Calculated properties

formula & symmetry & functional & remark & energy relative to the composition-weighted average of ZrTiNbN$_3$ and HfTiNbN$_3$ in their I4mm forms [meV per atom] \\
\hline
HfZrTi$_2$Nb$_2$N$_6$ & Amm2 & SevenNet-l3i5 (machine-learned potential) & doubtful: the cell and its end members may not have kept one structure & 0.045 \\